Calculated properties

| Crystal | Case | Theory | Ge-Ge internuclear distance across the new bond in the optimized product structure [Å] | Si-Ge bond length of the newly formed bond in the product [Å] |
|---|---|---|---|---|
| clean germanium (001) surface with a 2×1 reconstruction | reaction GeH3SiH3(g) → GeH3* + SiH3* (dissociative adsorption; the two halves go to facing atoms of two dimer rows) at whichever two nearby dimer atoms give the lowest path (bare Ge and bare Ge), lateral cell area of 2.56 nm² | r²SCAN+rVV10 | 2.42 | 2.39 |